Computed values

We ran DFT-HSE06 on threefold-coordinated oxygen vacancy adjacent to Ti and Sc in polar HfO₂ at Δμ(O) = −4.5 eV (remark: Fermi level 2 eV below the conduction edge) and found that its formation energy is 1.56 eV.